Calculated properties

[PBEsol0] Ca6ZrSe8 (space group Fm-3m, #225), 2 GPa: calculated smallest direct gap = 3.037 eV
[r²SCAN0] MgCd2Be2Te5 (space group I-4m2, #119): calculated smallest direct gap = 3.403 eV